Compound  Case  Functional  Remark  Adsorption-induced change in the spin magnetic moment of the ferromagnetic slab [μB per molecule]
bare Ni(111)  ordered monolayer of the carboxylic acid C13H23F3O2 (R-COOH → RCOO* + ½ H2, R = 12,12,12-trifluorododecyl), 3.21 molecules per nm², 1 per cell  rev-vdW-DF2  not checked against measurements; uncertain by about 0.2 μB  0.1